Formula	System	Theory	Remark	Thermochemical threshold at 0 K [eV]
gas-phase electron-impact dissociative ionization e + Ge(OH)2 → Ge(OH)⁺ + OH + 2e	-	r2SCAN-D4//ωB97X-D3(BJ)	not checked against measurements	11.43
gas-phase dissociative electron attachment e⁻ + MoOCl(NMe2) → MoO(NMe2)⁻ + Cl	-	B2GP-PLYP-D3(BJ)//ωB97X-D3(BJ)	not checked against measurements; a ground state's spin is unsure; spin-contaminated	3.77
gas-phase dissociative electron attachment e⁻ + SiMe3(NMe2) → SiMe2(NMe2) + CH3⁻	-	ωB97M-V//ωB97X-D3(BJ)	not checked against measurements	3.89
gas-phase ion-pair formation e⁻ + RhCp(CO)(NCMe) → RhCp(CO)⁻ + MeCN⁺ + e⁻	NCMe: acetonitrile	PBE0-D3(BJ)//ωB97X-D3(BJ)	not checked against measurements	11.69
gas-phase dissociative ionization e⁻ + MoMe5 → MoMe4 + CH3⁺ + 2 e⁻	-	PBE0-D3(BJ)//ωB97X-D3(BJ)	not checked against measurements	11.18
gas-phase ion-pair formation e⁻ + Hnacnac → nacnac⁺ (rearranged) + H⁻ + e⁻	parent molecule: N,N'-dimethyl-2,4-pentanediimine (enamine), nacnac: the neutral radical of the N,N'-dimethyl-2,4-pentanediiminato ligand	B2GP-PLYP-D3(BJ)//ωB97X-D3(BJ)	not checked against measurements	7.71
dissociative electron attachment to gas-phase AlCl(NH2)2 yielding Al(NH2)2⁻ + Cl	-	r2SCAN-D4//ωB97X-D3(BJ)	not checked against measurements	4.29
gas-phase dissociative ionization e⁻ + HfMeCl → HfMe + Cl⁺ + 2 e⁻	-	ωB97M-V//ωB97X-D3(BJ)	not checked against measurements	18.16
polar dissociation of an isolated Si(SiH3)Cl3 molecule to SiCl3⁻ and SiH3⁺ by electron impact	-	ωB97M-V//ωB97X-D3(BJ)	not checked against measurements	8.30
gas-phase dissociative electron attachment e⁻ + Mo(tBu)Cl5 → Mo(tBu)Cl4 + Cl⁻	-	PBE0-D3(BJ)//ωB97X-D3(BJ)	not checked against measurements; the neutral has a lower form	-2.15
the gas-phase dissociative ionization e⁻ + Rh(C5Me5)(cod) → Rh(C5Me5)⁺ + cod + 2 e⁻	cod: 1,5-cyclooctadiene	B2GP-PLYP-D3(BJ)//ωB97X-D3(BJ)	not checked against measurements	9.89
the gas-phase ion-pair formation e⁻ + V(OiPr)3 → V(OiPr)2⁻ + OiPr⁺ (rearranged) + e⁻	-	PBE0-D3(BJ)//ωB97X-D3(BJ)	not checked against measurements	8.86
polar dissociation of an isolated ScH2(OH) molecule to ScH(OH)⁺ and H⁻ by electron impact	-	B2GP-PLYP-D3(BJ)//ωB97X-D3(BJ)	not checked against measurements	8.83
PO2⁺ formation from gas-phase PO2Br (e⁻ + PO2Br → PO2⁺ + Br + 2e⁻)	-	CCSD(T)//ωB97X-D3(BJ)	not checked against measurements	13.47
gas-phase dissociative ionization e⁻ + IrMe(CO)4 → IrMe(CO)3 + CO⁺ + 2 e⁻	-	PBE0-D3(BJ)//ωB97X-D3(BJ)	not checked against measurements	15.02
the gas-phase dissociative electron attachment e⁻ + SnH3(OH) → SnH3⁻ + OH	-	B2GP-PLYP-D3(BJ)//ωB97X-D3(BJ)	not checked against measurements	2.02